Computed values

MACE-MPA-0 (machine-learned potential) gives ScInSeTe2 (space group R-3m) (ordering with R-3m symmetry, 33% of pairs unlike) (remark: doubtful: it includes the strain energy of another functional's geometry) an energy relative to the R-3m order with 0% unlike pairs of 10.88 meV/atom.